r2SCAN predicts that BaNpMoO6 (P312) has a nearest neighbours (Mo–O) of 1.93 Å, a nearest neighbours (Np–O) of 2.21 Å and a nearest neighbours (Ba–O) of 2.73 Å. r²SCAN+U predicts that Li₂MnNiO₈Ti₂ (#12) has an electrons per atom (filled shells, Ni 3d) of 8.2, a band centre from the valence band top (filled shells, Ni 3d) of -2.54 eV, an electrons per atom (filled shells, Mn 3d) of 4.8, a band centre from the valence band top (filled shells, Mn 3d) of -4.46 eV, an electrons per atom (filled shells, Ti 3d) of 1.9 and a band centre from the valence band top (filled shells, Ti 3d) of -4.05 eV. r²SCAN+rVV10 predicts that C₁₀H₁₇N₃O₆ (#2) has an electron mass (at 4° from c) of 5.1 m_e, an electron mass (at 20° from a) of 16 m_e and an electron mass (at 15° from the normal to the ac plane) of 31 m_e. r2SCAN gives Mg₃Pt₂RhY₃ (#189) a mean Bader charge (Y) of 1.65 e, a mean Bader charge (Mg) of 1.41 e, a mean Bader charge (Rh) of -3.54 e and a mean Bader charge (Pt) of -2.82 e. r2SCAN gives Sm3Co11B4 (P6/mmm) a mean Bader charge (Sm) of 1.45 e, a mean Bader charge (Co) of -0.21 e and a mean Bader charge (B) of -0.51 e. r²SCAN+rVV10 gives BaBr₄CsLi (#11) an electron density of states mass of 0.99 m_e, an effective density of conduction states at 300 K of 2.5e+19 per cm³, a distance to the next conduction band of 0.55 eV, a hole mass of 1.3 m_e, a hole density of states mass of 3.1 m_e and an effective density of valence states at 300 K of 1.4e+20 per cm³. r²SCAN+U+rVV10 predicts that Cl₆Cs₂CuMn (#129) has a mean electron mass of 0.91 electron masses. r²SCAN shifted to the HSE06 gap gives SrLaCuGaO5 (Cm) a refractive index at long wavelengths of 2.01, an electronic permittivity of 4.05, a refractive index at 589 nm of 2.09, a birefringence at long wavelengths of 0.203, a birefringence at 589 nm of 0.275 and a Abbe number of 16. r2SCAN gives MoNb₄Rh (#10) a mean Bader charge (Nb) of 0.48 e, a mean Bader charge (Mo) of -0.63 e and a mean Bader charge (Rh) of -1.30 e. r2SCAN gives Pt₂Te (#12) an absorption of a small sphere in water (400 to 700 nm) of 14 μm²/μm³ and an absorption of a small sphere in water (700 to 1350 nm) of 3.6 μm²/μm³. r2SCAN predicts that Al₂Ca₃Cu₄ (#12) has a daylight through a 10 nm film of 38 %, a width of hyperbolic range of 0.00 eV and a mean interband ε2 from 800 to 2500 nm of 38. r²SCAN+U gives SrNiRuO6 (C2) an elastic constant (C11) of 216 GPa, an elastic constant (C12) of 106 GPa, an elastic constant (C13) of 62.1 GPa, an elastic constant (C22) of 219 GPa, an elastic constant (C23) of 68.0 GPa and an elastic constant (C33) of 121 GPa. r²SCAN shifted to the HSE06 gap predicts that Ag₃S₈Sc₃Zr (#166) has a refractive index at long wavelengths of 2.70, an electronic permittivity of 7.28, a refractive index at 589 nm of 2.98, a birefringence at long wavelengths of 0.121, a birefringence at 589 nm of 0.199 and an onset of direct absorption at 1 per μm of 2.51 eV. r2SCAN predicts that Zr2RhPt5 (Pbam) has a reflectance (450 nm) of 59 %, a reflectance (550 nm) of 54 %, a reflectance (633 nm) of 55 % and a reflectance (650 nm) of 56 %. HSE06 predicts that C12H13NO8 (P-1) has a calculated band gap of 4.32 eV. r2SCAN predicts that Ir₂LaPtY₂Zn₃ (#38) has an absorption of a small sphere in water (400 to 700 nm) of 15 μm²/μm³ and an absorption of a small sphere in water (700 to 1350 nm) of 4.5 μm²/μm³.